{"formula": "molybdenum mononitride (MoN)", "sg": "P6₃/mmc, #194", "case": "neutral N vacancy, calculated in a cell of 32 atoms", "xc": "DFT-PBE", "average nearest-neighbor outward relaxation at the defect site [Å]": -0.001, "greatest distance moved by any host atom [Å]": 0.062}
{"formula": "CaLaSn", "sg": "P6₃/mmc, #194", "case": "neutral Ca vacancy, calculated in a cell of 36 atoms", "xc": "DFT-PBE", "average nearest-neighbor outward relaxation at the defect site [Å]": -0.192, "greatest distance moved by any host atom [Å]": 0.387}
{"formula": "RhCoPtAl₃", "sg": "P4mm, #99", "case": "neutral Al vacancy (next to 4 Pt and 4 Rh), calculated in a cell of 24 atoms", "xc": "DFT-PBE", "average nearest-neighbor outward relaxation at the defect site [Å]": -0.012, "greatest distance moved by any host atom [Å]": 0.069}
{"formula": "Co₂NiSi₆", "sg": "P3̄m1, #164", "case": "neutral Co on the Si site (next to 4 Co), calculated in a cell of 36 atoms", "xc": "DFT-PBE", "average nearest-neighbor outward relaxation at the defect site [Å]": -0.003, "greatest distance moved by any host atom [Å]": 0.027}
{"formula": "TaTiAl6", "sg": "P-6m2", "case": "neutral Ti-on-Al antisite (site 1 of 2), 24-atom cell", "xc": "DFT-PBEsol", "average nearest-neighbor outward relaxation at the defect site [Å]": -0.005, "greatest distance moved by any host atom [Å]": 0.113}
{"formula": "ordered GaTe₀.₁₂₅Se₀.₈₇₅", "sg": "P3m1, #156", "case": "neutral Ga vacancy (site 2 of 8), calculated in a cell of 48 atoms", "xc": "PBE+D3(BJ)", "average nearest-neighbor outward relaxation at the defect site [Å]": -0.589, "greatest distance moved by any host atom [Å]": 1.169}
{"formula": "InGaAl2P4", "sg": "P3m1", "case": "neutral In-on-P antisite (next to 3 Ga and 1 In), 32-atom cell", "xc": "DFT-PBEsol", "average nearest-neighbor outward relaxation at the defect site [Å]": 0.185, "greatest distance moved by any host atom [Å]": 0.248}
{"formula": "RbLaRu₂O₆", "sg": "P4/mmm, #123", "case": "neutral O vacancy (site 3 of 3), calculated in a cell of 30 atoms", "xc": "DFT-PBE", "average nearest-neighbor outward relaxation at the defect site [Å]": -0.048, "greatest distance moved by any host atom [Å]": 0.268}
{"formula": "Ti₂WSi₆", "sg": "C222, #21", "case": "neutral W vacancy, calculated in a cell of 36 atoms", "xc": "DFT-PBEsol", "average nearest-neighbor outward relaxation at the defect site [Å]": -0.055, "greatest distance moved by any host atom [Å]": 0.125}
{"formula": "ScIn4GaN6", "sg": "C2/m", "case": "neutral N vacancy (next to 1 Ga, 3 In and 2 Sc), 24-atom cell", "xc": "DFT-PBEsol", "average nearest-neighbor outward relaxation at the defect site [Å]": 0.013, "greatest distance moved by any host atom [Å]": 0.125}
{"formula": "C-type lutetium oxide", "case": "neutral Lu vacancy (site 2 of 2), calculated in a cell of 40 atoms", "xc": "DFT-PBEsol", "average nearest-neighbor outward relaxation at the defect site [Å]": 0.304, "greatest distance moved by any host atom [Å]": 0.318}
{"formula": "titanium orthosilicate (TiSiO₄)", "sg": "P6̄m2, #187", "case": "neutral Si vacancy, calculated in a cell of 36 atoms", "xc": "DFT-PBE", "average nearest-neighbor outward relaxation at the defect site [Å]": -0.047, "greatest distance moved by any host atom [Å]": 0.094}
{"formula": "TaW₂Si₆", "sg": "C2/m, #12", "case": "neutral Si vacancy (next to 5 Si and 5 W), calculated in a cell of 27 atoms", "xc": "DFT-r2SCAN", "average nearest-neighbor outward relaxation at the defect site [Å]": -0.019, "greatest distance moved by any host atom [Å]": 0.119}
{"formula": "ordered InGa₀.₅Al₀.₅O₃", "sg": "P6̄m2, #187", "case": "neutral Al on the In site, calculated in a cell of 30 atoms", "xc": "DFT-PBE", "average nearest-neighbor outward relaxation at the defect site [Å]": -0.195, "greatest distance moved by any host atom [Å]": 0.197}
{"formula": "W2Mo2Se7Te", "sg": "Pm", "case": "neutral Se vacancy (site 7 of 7), 24-atom cell", "xc": "PBE+D3(BJ)", "average nearest-neighbor outward relaxation at the defect site [Å]": -0.043, "greatest distance moved by any host atom [Å]": 0.050}
{"formula": "CaCdO2", "sg": "P4/mmm", "case": "neutral O vacancy (next to 4 Ca and 2 Cd), 32-atom cell", "xc": "DFT-PBEsol", "average nearest-neighbor outward relaxation at the defect site [Å]": 0.027, "greatest distance moved by any host atom [Å]": 0.098}